Computed values

Compound  Space group  System  Method  Remark  Result
orthorhombic TcF2Cl2  Cmmm, #65  neutral vacant Tc site (Va_Tc), 30-atom host supercell, chemical potentials taken from the elemental phases  r2SCAN+rVV10  -  formation energy 6.40 eV
tetragonal Ge  P4_32_12, #96  substitutional Cr (Cr_Ge) (site 1 of 2), 1 out of 48  PBEsol  -  computed gap between filled and empty levels 0.000 eV
trigonal Ga6Se5S  P3m1, #156  neutral Se self-interstitial (Se_i), 36-atom host supercell, chemical potentials taken from the elemental phases  LDA  doubtful: it includes the strain energy of another functional's geometry  formation energy 1.46 eV
monoclinic BaMoO4  C2/c, #15  Ir substitutional on Mo (Ir_Mo), 1 out of 4  HSE06  -  computed gap between filled and empty levels 1.918 eV; net spin moment of the cell 1 μB; largest spin moment on one atom 0.468 μB
Ag5Al2  R-3m  (10-11) surface, 5.0 Å film  r2SCAN  -  mean distance to the nearest neighbour 2.665 Å; shortest distance between two atoms 2.584 Å
Au2Cu2SnSb  I4mm  (100) surface, 4.2 Å film  r2SCAN  doubtful  density of states within about 0.2 eV of the Fermi level 0.217 states/eV per atom
hexagonal CsMgBr3  P6_3/mmc, #194  (10-10) facet, 6.5 Å thick film  HSE06  -  ionization potential 6.56 eV
monoclinic Hf4CN3  C2/m, #12  -  r2SCAN  -  lattice constant a 5.584 Å; lattice constant b 3.224 Å; lattice constant c 21.10 Å
hexagonal Ru3Co  P6_3/mmc, #194  (0001) facet, 4.2 Å thick film  r2SCAN  doubtful  work function 5.05 eV
monoclinic Sr3Ag9In2  C2/m, #12  -  r2SCAN  -  density of states within about 0.4 eV of the Fermi level 0.406 states/eV per atom
tetragonal Ag2ZnAsS4  I-4, #82  Ge substitutional on As (Ge_As), 1 out of 4  LDA  doubtful: it includes the strain energy of another functional's geometry  substitution energy -1.45 eV
Mg4IrPdIn2  P-6m2  (11-20) surface, 4.6 Å film  HSE06  -  computed band gap 0.00 eV